DFT results

| formula | space group | case | theory | remark | result |
|---|---|---|---|---|---|
| dehydrated a-SiO2 (strained, exposed Si sites, 1.4 free OH nm⁻²) | - | O atom (bonded to C, and to Si of the surface) of intact adsorbed EtCOOH, coverage = 0.69/nm2 | r2SCAN on r2SCAN+rVV10 geometries | one small patch, and a learned potential made the glass; the surface is metastable, as it has a lower form; at best metastable, as a reacted form is lower | initial-state Bader charge of O (no core hole) -1.35 e; Bader charge of O with the core hole (hole charge included) -0.77 e; extra electrons in the adsorbate's Bader volumes with the core hole relative to the ground state (overestimate of charge transfer) 0.15 |
| pristine α-Al2O3(0001) | - | surface O atom (bonded to 3 Al, and to Ti of the adsorbate; level with the adsorbate-free surface's top heavy atom; one of 3 alike) beside reacted TiI4 (split into I3Ti (on Al and O) and I (on Al)), coverage = 0.73/nm2 | r2SCAN on r2SCAN+rVV10 geometries | other products may be lower | initial-state Bader charge of O (no core hole) -1.48 e |
| bare a-InGaZnO4 | - | surface O atom (bonded to Ga and In, and to Si of the adsorbate; 0.1 Å below the adsorbate-free surface's top heavy atom) beside intact adsorbed Si2Cl6, coverage = 0.86/nm2 | r2SCAN on r2SCAN+rVV10 geometries | one small patch, and a learned potential made the glass; at best metastable, as a reacted form is lower | initial-state Bader charge of O (no core hole) -1.45 e; Bader charge of O with the core hole (hole charge included) -0.88 e |
| HfZrO4 (hafnium zirconate) | #7 | (H(i) + Ga(Hf)) complex, polar orthorhombic phase, Hf and Zr in alternate (001) planes, charge 0, atom: O with 1 Hf at 2.05 Å and 2 Zr at 2.06 to 2.18 Å, 1.8 Å from the defect | r²SCAN | - | ground-state partial charge on oxygen from Bader analysis -1.31 e; O Bader charge variation ΔQ with respect to the perfect lattice 0.04 e |
| TiN(111) with a complete O monolayer at the would-be N positions and 1/3 ML of H bound to O | - | surface O atom (bonded to 3 Ti; accepting an H bond from N; 0.1 Å below the adsorbate-free surface's top heavy atom) beside reacted NEt3 (turned into C6H16N (with H from the slab, with no bond to the surface)), coverage = 1.08/nm2 | r2SCAN on r2SCAN+rVV10 geometries | an idealized termination; other products may be lower | initial-state Bader charge of O (no core hole) -1.28 e |
| ZrO2(-111) (monoclinic, hydroxylated, bridging OH at 4.5 nm⁻²) | - | surface O atom (bonded to 2 H and Zr; donating an H bond to O; 0.9 Å above the adsorbate-free surface's top heavy atom) beside reacted hexafluoroacetylacetone (enol) (split into C5HF6O2 (on Zr) and H (on O)), coverage = 0.75/nm2 | r2SCAN on r2SCAN+rVV10 geometries | other products may be lower | initial-state Bader charge of O (no core hole) -1.33 e; Bader charge of O with the core hole (hole charge included) -1.16 e |
| baddeleyite-type hafnium(IV) oxide | - | Si(Hf), charge 0, atom: O with 1 Si at 1.64 Å and 2 Hf at 2.07 to 2.17 Å, 1.6 Å from the defect | r²SCAN | - | ground-state partial charge on oxygen from Bader analysis -1.47 e; O Bader charge variation ΔQ with respect to the perfect lattice -0.18 e |
| rock-salt magnesium monoxide | - | F(O), charge +1, atom: O with 6 Mg at 2.08 to 2.14 Å, 2.9 Å from the defect | r²SCAN | - | ground-state partial charge on oxygen from Bader analysis -1.66 e; O Bader charge variation ΔQ with respect to the perfect lattice 0.01 e |
| wurtzite ZnO | P63mc | Na on Zn's site next to Si on Zn's site, charge +1, atom: O with 1 Si at 1.63 Å, 2 Zn at 2.07 to 2.09 Å and 1 Na at 2.26 Å, 1.6 Å from the defect | r²SCAN | - | ground-state partial charge on oxygen from Bader analysis -1.51 e; O Bader charge variation ΔQ with respect to the perfect lattice -0.24 e |
| gaseous bis(hexafluoroacetylacetonato)palladium (Pd(hfac)2) | - | O atom (bonded to C and Pd; one of 4 alike), single molecule in vacuum | r2SCAN on r2SCAN+rVV10 geometries | - | initial-state Bader charge of O (no core hole) -1.06 e; Bader charge of O with the core hole (hole charge included) -0.67 e |
| Pd2Si | P-62m | interstitial O, another low site, O next to 2 Si, 1.75 Å from the nearest ideal Si site | r²SCAN | - | q_Bader(O) -1.58 e; O Bader volume 10.8 Å3 |
| (2×1)-reconstructed Si(100) surface with one Si–OH and one Si–H per dimer, all Si–OH on the same side of the row | - | surface O atom (bonded to H and Si, and to Al of the adsorbate; donating an H bond to O; level with the adsorbate-free surface's top heavy atom) beside intact adsorbed AlMe3, coverage = 0.85/nm2 | r2SCAN on r2SCAN+rVV10 geometries | at best metastable, as a reacted form is lower | initial-state Bader charge of O (no core hole) -1.55 e; Bader charge of O with the core hole (hole charge included) -0.97 e |
| monoclinic HfO2(010) between TiN(001) electrodes with 3.7 more O per nm² | - | added O atom (bonded to 2 Ti at 1.94 to 2.03 Å and 1 Hf at 1.99 Å; 1.7 Å into the monoclinic HfO2(010) from the electrode's outer plane) at interstitial O (1.7 Å into the monoclinic HfO2(010) from the electrode's outer plane) in a stack | r²SCAN | one small model of the interface; includes a wider rearrangement of the stack | ground-state atoms-in-molecules (AIM) charge on O -1.19 e; electron accumulation on the atom upon its core ionization, counted over bands within approx. 1 eV of the Fermi level 0.00 |
| (2×1)-reconstructed Ge(100) surface with one Ge–OH and one Ge–H per dimer, all Ge–OH on the same side of the row | - | surface O atom (bonded to H and Ge, and to Hf of the adsorbate; 0.1 Å above the adsorbate-free surface's top heavy atom) beside the adsorbed product of the step O-H* + HfCl4 → O-HfCl3* + HCl, coverage = 0.78/nm2 | r2SCAN on r2SCAN+rVV10 geometries | the product may have lower forms | initial-state Bader charge of O (no core hole) -1.30 e; Bader charge of O with the core hole (hole charge included) -0.86 e |
| bixbyite diindium trioxide | - | Mo(In), charge +3, on the In site with 6 O at 2.13 to 2.23 Å, atom: O with 1 Mo at 1.86 Å and 3 In at 2.36 to 2.44 Å, 1.9 Å from the defect | r²SCAN | - | ground-state partial charge on oxygen from Bader analysis -1.12 e; O Bader charge variation ΔQ with respect to the perfect lattice 0.17 e |
| rutile SnO2 | P42/mnm | Bi on Sn's site, charge -1 | r²SCAN | - | mean QTAIM charge q(O) of 2 atoms 2.2 Å from the centre of the defect -1.27 e; mean QTAIM charge q(O) of 4 atoms 2.3 Å from the centre of the defect -1.28 e; mean QTAIM charge q(Sn) of 2 atoms 3.3 Å from the centre of the defect 2.58 e; mean QTAIM charge q(O) of 4 atoms 3.6 Å from the centre of the defect -1.29 e; mean QTAIM charge q(Sn) of 3 atoms 3.8 Å from the centre of the defect 2.57 e |